DFT results

## ε-Ag3Sn (Pmmn), +3% biaxial strain in the (010) plane
DFT-PBEsol results
density of states N(E) averaged over approximately E_F ± 0.2 eV: 0.281 states/eV per atom
direction-averaged in-plane stress σ_ip (positive for tension): 4.095 GPa

## cubic NiFeCr4S8 (F-43m)
DFT-PBEsol results
remark: not the ground state
theoretical electronic band gap: 0.00 eV

## LaPd2Ge2 (I4/mmm)
DFT-PBEsol results
density of states N(E) averaged over approximately E_F ± 0.2 eV: 0.555 states/eV per atom
direction-averaged Drude plasma frequency: 5.029 eV
in-plane Drude plasma frequency: 4.362 eV
Drude ħω_p (c-axis component): 6.150 eV
direction-averaged ρλ: 12.12 10⁻¹⁶ Ω m²
ρ_0λ within the basal plane: 15.04 10⁻¹⁶ Ω m²

## trigonal BiSb5Te6 (P3m1)
PET-OMAD-S+D3(BJ) (machine-learned potential) results
incompressibility: 49 GPa

## rhombohedral AuBiAsCl (R3m)
SevenNet-0+D3(BJ) (machine-learned potential) results
enthalpy of formation: -0.02 eV/atom

## triclinic SiGeO4 (P1)
DFT-PBE results
remark: doubtful
directional harmonic mean hole mass ⟨1/m_h*⟩⁻¹: 5.552 m_e

## orthorhombic Ba2CaTi3O9 (Amm2), +1.5% biaxial strain in the (001) plane, other dimensions held
MACE-MPA-0+D3(BJ) (machine-learned potential) results
E(ε) − E(0): 6.467 meV per atom
direction-averaged in-plane stress σ_ip (positive for tension): 5.255 GPa

## tetragonal SrZrO3 (strontium zirconate) (P4mm), at 3 GPa
DFT-PBE results
volume strain ε_V: -2.099 %